PET-OMat-S (machine-learned potential) gives cubic ordered Hg0.25Zn0.75Se in P-43m an atomic volume of 25.3 A^3/atom.